Calculated properties

compound  space group  case  theory  remark  isotropic ²⁹Si hyperfine coupling a [MHz]  axial ²⁹Si hyperfine coupling b (A∥ = a + 2b) [MHz]
quartz (SiO₂)  P3₂21, No. 154  pair made of a Ga atom occupying a Si lattice site and a Na interstitial, charge +1, spin 1/2, about C1 symmetry, nucleus: Si with 4 O at 1.60 to 1.62 Å, 3.68 Å from the atom with the most spin  r²SCAN on HSE06 geometries  HSE06, which gave the structure, may spread the hole too far; the isotropic part lacks core polarization  5.97  -0.28
sinoite (Si₂N₂O)  -  Co atom occupying a Si lattice site, charge -1, spin 2, about C1 symmetry, nucleus: Si with 1 O at 1.59 Å and 3 N at 1.73 to 1.74 Å, 3.16 Å from the atom with the most spin  r²SCAN on HSE06 geometries  the isotropic part lacks core polarization  -6.21  -0.91
diamond cubic Si  -  pair made of substitutional Bi and substitutional S, charge 0, spin 1/2, about Cs symmetry, nucleus: Si with 4 Si at 2.36 to 2.37 Å, 5.85 Å from the atom with the most spin, mean of 2 alike  DD-PBE0 on HSE06 geometries  probably depends on the cell's size; the isotropic part lacks core polarization  -21.1  -0.53
HfSiO₄  I4₁/amd, No. 141  pair made of a P atom occupying a Si lattice site and a P atom occupying a Si lattice site, charge +1, spin 1/2, about C1 symmetry, nucleus: Si with 4 O at 1.62 to 1.63 Å, 5.51 Å from the atom with the most spin  r²SCAN on HSE06 geometries  this charge is never the stable one; the isotropic part lacks core polarization  -1.92  -0.21
β-Si₃N₄  P6₃/m, No. 176  pair made of a Si antisite on the N site and a Si antisite on the N site, charge +1, spin 1/2, on the N site with 3 Si at a mean 1.73 Å and the N site with 3 Si at a mean 1.73 Å, about C3 symmetry, nucleus: Si with 4 Si at 2.20 to 2.43 Å, part of the defect and with the most spin  DD-PBE0 on HSE06 geometries  this charge is never the stable one; the isotropic part lacks core polarization  -35.2  -44.8
4H-SiC  P6₃mc, No. 186  pair made of a Ga atom occupying a Si lattice site and a vanadium atom occupying a Si lattice site, 4H polytype, charge -1, spin 1/2, on the hexagonal site of Si and the quasi-cubic site of Si, about Cs symmetry, nucleus: Si with 4 C at 1.84 to 1.90 Å, 3.12 Å from the atom with the most spin, mean of 2 alike  PBEsol on HSE06 geometries  the isotropic part lacks core polarization  -33.9  -1.58
zinc-blende SiGe  F-43m  P on Ge's site next to P on Si's site, an ordered alloy, charge +1, spin 1/2, about C3v symmetry, nucleus: Si with 4 Ge at 2.39 to 2.40 Å, 3.87 Å from the atom with the most spin, mean of 3 alike  DD-PBE0 on HSE06 geometries  rough, as it's sensitive to the k-mesh; the isotropic part lacks core polarization  -20.8  -1.60
C  Fd-3m  Si on C's site next to a vacancy of C, charge -1, spin 1/2, about C2h symmetry, nucleus: Si with 6 C at 1.95 to 1.98 Å, part of the defect, 1.98 Å from the atom with the most spin  DD-PBE0 on HSE06 geometries  the isotropic part lacks core polarization  73.0  -2.36